{"compound": "O atom in an interstitial position near the boundary between monoclinic ZrO2(001) and amorphous SiO2", "system": "2.4 Å into the monoclinic ZrO2 from interface 1, bonded to 1 O at charge +2, bonded to 1 Si + 1 Zr at charge -2", "method": "HSE06", "remark": "one site in one model; the defect moves or rebonds away from this site", "total spin magnetization in charge state -2 [μB]": 0.00, "shortest interatomic distance from the O atom to a bonded neighbour, Si, charge state -2 [angstrom]": 1.578, "Q(O) from IAO analysis, charge state -2 [e]": -0.88}